Calculated properties

According to r²SCAN with HSE06 band edges, the point defect Pd_Zr in m-zirconia (growth conditions chosen to minimise the dopant's formation energy, chemical potentials of -0.08 eV (Pd) and -9.04 eV (Zr) referenced to the elements) (remark: an unsure finite-size correction; not checked against measurements) has a formation energy at the VBM for charge state -4 of 15.89 eV.
According to r²SCAN+rVV10 with HSE06 band edges, the point defect Ni_Al in ordered In0.75Al0.25As (P-43m, #215) (ordered alloy, under the most favorable growth conditions for the defect, Δμ_Ni = -0.38 eV and Δμ_Al = -0.96 eV relative to the elemental phases) (remark: the defect may not keep this charge in a larger cell; not checked against measurements) has a formation energy at the VBM for charge state +2 of 2.25 eV.
According to r²SCAN with HSE06 band edges, La on Y's site in YAl3N4 (Cm) (an ordered alloy, in the growth that favours it most, with chemical potentials relative to the elements of -2.05 eV for La and -2.89 eV for Y) (remark: the host itself is unstable; the chemical potentials are unsure; the defect may not keep this charge in a larger cell; not checked against measurements) has a formation energy at the VBM for charge state -1 of 5.44 eV.
According to r²SCAN with HSE06 band edges, the point defect P_Si in β-silicon nitride (P6_3/m, #176) (growth conditions chosen to minimise the dopant's formation energy, chemical potentials of 0 eV (P) and -1.6 eV (Si) referenced to the elements) (remark: an unsure finite-size correction; not checked against measurements) has a formation energy at the VBM for charge state -3 of 16.71 eV.
According to r²SCAN with HSE06 band edges + a polaron self-interaction correction, Ti on In's site in ZnInGaO4 (R3m) (in the growth that favours it most, with chemical potentials relative to the elements of -3.92 eV for Ti and -0.02 eV for In) (remark: not checked against measurements) has a formation energy at the VBM for charge state 0 of 0.60 eV.
According to r²SCAN with HSE06 band edges, Pt on Al's site in CuAu-ordered GaAlAs2 (P-4m2) (an ordered alloy, in the growth that favours it most, with chemical potentials relative to the elements of -1.24 eV for Pt and -0.98 eV for Al) (remark: the defect may not keep this charge in a larger cell; not checked against measurements) has a formation energy at the VBM for charge state +3 of 2.95 eV.
At the r²SCAN with HSE06 band edges level, the point defect As_Si in sinoite (disilicon dinitride oxide) (growth conditions chosen to minimise the dopant's formation energy, chemical potentials of 0 eV (As) and -1.69 eV (Si) referenced to the elements) (remark: an unsure finite-size correction; not checked against measurements) shows a formation energy at the VBM for charge state -3 of 19.59 eV and a formation energy at the VBM for charge state -4 of 26.10 eV.
According to r²SCAN with HSE06 band edges, the point defect La_Y in YAG (YAG) (growth conditions chosen to minimise the dopant's formation energy, chemical potentials of -8.14 eV (La) and -8.43 eV (Y) referenced to the elements) (remark: not checked against measurements) has a formation energy at the VBM for charge state 0 of 0.67 eV and a ΔHf (EF = E_VBM + Eg/2) of 0.67 eV.
According to r²SCAN+rVV10 with HSE06 band edges, Gd on W's site in 2H-WS2 (P63/mmc) (in the growth that favours it most, with chemical potentials relative to the elements of -6.14 eV for Gd and -2.74 eV for W) (remark: the guest's 4f shell is frozen; not checked against measurements) has a formation energy at the VBM for charge state 0 of 4.32 eV, a formation energy at the VBM for charge state -2 of 5.42 eV and a formation energy at the VBM for charge state -3 of 6.93 eV.
According to HSE, P on O's site in cubic Y2O3 (Ia-3) (with the pure elements as reservoirs) (remark: an unsure finite-size correction; not checked against measurements) has a formation energy at the VBM for charge state +5 of -6.28 eV.
According to r²SCAN with HSE06 band edges, the point defect Sn_C in 4H-silicon carbide (site 2b, first shell 4 × Si at 1.88 Å on average, in the dopant's best-case growth limit, with Sn at 0 eV and C at -0.59 eV versus their elemental reference phases) (remark: not converged with the cell's size; an unsure finite-size correction; not checked against measurements) has a formation energy at the VBM for charge state +3 of 5.95 eV.
According to HSE, the point defect Mn_Ga in α-gallium oxide (R-3c, #167) (chemical potentials referenced to the elemental phases) (remark: not converged with the cell's size; a hybrid suits this metal reservoir poorly; not checked against measurements) has a formation energy at the VBM for charge state +2 of -2.56 eV.
At the r²SCAN+rVV10 with HSE06 band edges + a hydrogenic model with r²SCAN's band mass level, Sb on Te's site in 2H-MoTe2 (P63/mmc) (in the growth that favours it most, with chemical potentials relative to the elements of -0.03 eV for Sb and -0.35 eV for Te) (remark: not checked against measurements) shows a formation energy at the VBM for charge state 0 of 1.21 eV.
At the r²SCAN with HSE06 band edges level, the point defect Ni_B in cubic boron arsenide (F-43m, #216) (growth conditions chosen to minimise the dopant's formation energy, chemical potentials of -0.82 eV (Ni) and -0.24 eV (B) referenced to the elements) (remark: not checked against measurements) shows a formation energy at the VBM for charge state +1 of 2.22 eV, a formation energy at the VBM for charge state 0 of 2.56 eV, a formation energy at the VBM for charge state -1 of 3.44 eV, a formation energy at the VBM for charge state -2 of 5.21 eV and a ΔHf (EF = E_VBM + Eg/2) of 2.53 eV.
According to r²SCAN with HSE06 band edges, the point defect Ta_i in corundum (alumina) (growth conditions chosen to minimise the dopant's formation energy, Ta chemical potential 0 eV referenced to the element) (remark: a lower state may be missing; the guest may have taken a host atom's site; an unsure finite-size correction; not checked against measurements) has a formation energy at the VBM for charge state +4 of -8.15 eV and a ΔHf (EF = E_VBM + Eg/2) of 8.07 eV.
According to HSE, Mo on Li's site in ferroelectric LiNbO3 (R3c) (with the pure elements as reservoirs) (remark: a hybrid suits this metal reservoir poorly; not checked against measurements) has a formation energy at the VBM for charge state +4 of -10.77 eV, a formation energy at the VBM for charge state +3 of -7.86 eV, a formation energy at the VBM for charge state +2 of -4.69 eV, a formation energy at the VBM for charge state +1 of -0.48 eV and a formation energy at the VBM for charge state -1 of 8.13 eV.
According to r²SCAN with HSE06 band edges, the point defect C_O in rutile titanium dioxide (P4_2/mnm, #136) (growth conditions chosen to minimise the dopant's formation energy, chemical potentials of 0 eV (C) and -3.71 eV (O) referenced to the elements) (remark: not checked against measurements) has a formation energy at the VBM for charge state +4 of -6.89 eV, a formation energy at the VBM for charge state 0 of 3.90 eV, a formation energy at the VBM for charge state -1 of 6.07 eV and a formation energy at the VBM for charge state -2 of 8.24 eV.
According to r²SCAN with HSE06 band edges, the point defect Mo_i in cassiterite (tin dioxide) (growth conditions chosen to minimise the dopant's formation energy, Mo chemical potential -0.73 eV referenced to the element) (remark: a lower state may be missing; an unsure finite-size correction; not checked against measurements) has a formation energy at the VBM for charge state +3 of -3.38 eV and a ΔHf (EF = E_VBM + Eg/2) of 0.89 eV.
According to r²SCAN with HSE06 band edges, P on Al's site in GaAl7N8 (Cm) (an ordered alloy, on the 4b site with 4 N neighbours at a mean 1.89 Å, in the growth that favours it most, with chemical potentials relative to the elements of -0.78 eV for P and -2.23 eV for Al) (remark: an unsure finite-size correction; not checked against measurements) has a formation energy at the VBM for charge state -3 of 19.74 eV and a formation energy at the VBM for charge state -4 of 25.17 eV.
At the HSE level, the point defect B_P in ordered InAs0.25P0.75 (P-43m, #215) (ordered alloy, elemental reference states for all atomic chemical potentials) (remark: not converged with the cell's size; not checked against measurements) shows a formation energy at the VBM for charge state 0 of 4.07 eV.
At the r²SCAN with HSE06 band edges level, the point defect As_O in ordered PbZr0.5Ti0.5O3 (R3m, #160) (Wyckoff 9b, neighbors Zr ×1, Ti ×1, Pb ×1, avg. distance 2.19 Å, growth most favoring the defect, Δμ(As) = -0.07 eV and Δμ(O) = -2.35 eV vs. the elements) (remark: not checked against measurements) shows a formation energy at the VBM for charge state +4 of -3.79 eV, a formation energy at the VBM for charge state +3 of -1.97 eV, a formation energy at the VBM for charge state +2 of 0.63 eV, a formation energy at the VBM for charge state +1 of 2.61 eV, a formation energy at the VBM for charge state 0 of 4.83 eV and a formation energy at the VBM for charge state -1 of 6.57 eV.
At the r²SCAN+rVV10 with HSE06 band edges level, the point defect Cl_Se in 2H-molybdenum diselenide (P6_3/mmc, #194) (growth conditions chosen to minimise the dopant's formation energy, chemical potentials of -1.8 eV (Cl) and -1.13 eV (Se) referenced to the elements) (remark: not checked against measurements) shows a formation energy at the VBM for charge state +1 of 0.30 eV, a formation energy at the VBM for charge state -1 of 2.69 eV and a ΔHf (EF = E_VBM + Eg/2) of 1.00 eV.
According to r²SCAN with HSE06 band edges, the point defect Mo_i in zinc blende boron nitride (growth conditions chosen to minimise the dopant's formation energy, Mo chemical potential 0 eV referenced to the element) (remark: a lower state may be missing; not converged with the cell's size; not checked against measurements) has a formation energy at the VBM for charge state +1 of 15.64 eV, a formation energy at the VBM for charge state 0 of 18.06 eV, a formation energy at the VBM for charge state -1 of 23.83 eV, a formation energy at the VBM for charge state -2 of 29.25 eV and a ΔHf (EF = E_VBM + Eg/2) of 18.06 eV.
At the r²SCAN with HSE06 band edges level, a vanadium atom occupying a calcium lattice site in α-calcium fluoride (growth conditions chosen to minimise the dopant's formation energy, chemical potentials of 0 eV (V) and -3.54 eV (Ca) referenced to the elements) (remark: not checked against measurements) shows a formation energy at the VBM for charge state +2 of -7.08 eV, a formation energy at the VBM for charge state +1 of -4.85 eV, a formation energy at the VBM for charge state 0 of 0.78 eV, a formation energy at the VBM for charge state -1 of 9.42 eV, a formation energy at the VBM for charge state -2 of 18.78 eV and a ΔHf (EF = E_VBM + Eg/2) of -0.13 eV.
At the r²SCAN+rVV10 with HSE06 band edges level, the point defect Ge_Te in alpha-antimony telluride (Wyckoff position 6c, coordinated by 3 Sb at an average distance of 3.00 Å, most favourable growth conditions, Δμ_Ge = 0 eV and Δμ_Te = -0.22 eV relative to the elemental phases) (remark: an unsure finite-size correction; not checked against measurements) shows a formation energy at the VBM for charge state -2 of 1.12 eV and a ΔHf (EF = E_VBM + Eg/2) of 0.69 eV.
According to r²SCAN with HSE06 band edges, the point defect Ag_i in monoclinic hafnium oxide (P2_1/c, #14) (growth conditions chosen to minimise the dopant's formation energy, Ag chemical potential 0 eV referenced to the element) (remark: a lower state may be missing; not checked against measurements) has a formation energy at the VBM for charge state +2 of 0.03 eV, a formation energy at the VBM for charge state +1 of 1.64 eV, a formation energy at the VBM for charge state 0 of 6.46 eV, a formation energy at the VBM for charge state -1 of 10.94 eV and a ΔHf (EF = E_VBM + Eg/2) of 4.48 eV.
According to r²SCAN with HSE06 band edges, interstitial Au in bixbyite In2O3 (Ia-3) (in the growth that favours it most, with chemical potentials relative to the elements of 0 eV for Au) (remark: a lower state may be missing; not checked against measurements) has a formation energy at the VBM for charge state +2 of 0.94 eV, a formation energy at the VBM for charge state +1 of 1.92 eV and a ΔHf (EF = E_VBM + Eg/2) of 3.22 eV.
According to r²SCAN with HSE06 band edges + a hydrogenic model with r²SCAN's band mass, the point defect Li_i in zinc selenide (growth conditions chosen to minimise the dopant's formation energy, Li chemical potential -1.29 eV referenced to the element) (remark: a lower state may be missing; not checked against measurements) has a formation energy at the VBM for charge state 0 of 1.52 eV.
According to r²SCAN with HSE06 band edges, the point defect As_i in ceria (CeO2) (Fm-3m, #225) (growth conditions chosen to minimise the dopant's formation energy, As chemical potential 0 eV referenced to the element) (remark: a lower state may be missing; an unsure finite-size correction; not checked against measurements) has a formation energy at the VBM for charge state +5 of -5.66 eV and a formation energy at the VBM for charge state +4 of -3.86 eV.
According to r²SCAN with HSE06 band edges, the point defect As_O in rutile germanium dioxide (growth conditions chosen to minimise the dopant's formation energy, chemical potentials of -0.07 eV (As) and -2.7 eV (O) referenced to the elements) (remark: not checked against measurements) has a formation energy at the VBM for charge state +2 of 1.43 eV, a formation energy at the VBM for charge state +1 of 3.80 eV, a formation energy at the VBM for charge state 0 of 6.40 eV and a formation energy at the VBM for charge state -1 of 9.98 eV.
At the r²SCAN+rVV10 with HSE06 band edges + a polaron self-interaction correction level, Ag on Cd's site in wurtzite CdSe (P63mc) (in the growth that favours it most, with chemical potentials relative to the elements of -0.16 eV for Ag and -1.4 eV for Cd) (remark: not checked against measurements) shows a formation energy at the VBM for charge state 0 of 0.85 eV.
At the r²SCAN with HSE06 band edges + a hydrogenic model with r²SCAN's band mass level, the point defect Te_As in gallium arsenide (growth conditions chosen to minimise the dopant's formation energy, chemical potentials of -0.89 eV (Te) and -0.9 eV (As) referenced to the elements) (remark: not checked against measurements) shows a formation energy at the VBM for charge state 0 of 1.14 eV.